Formula  Symmetry  Theory  Volume [Å³/atom]
Au2Zr  I4/mmm  revPBE  19.4